Simulation summary

DFT (r2SCAN) run on monoclinic Ca₃Ni₂Si₄ [C2/m] finished: real relative permittivity (n² − k²) at 633 nm = -0.84, imaginary permittivity ε″ at 633 nm = 11